DFT-LDA predicts that Zn_Cu in Cu₂HgS₂SnTe₂ in C2, monoclinic (1 in 8) has a density of states within about 0.4 eV of the Fermi energy of 0.224 states/eV per atom.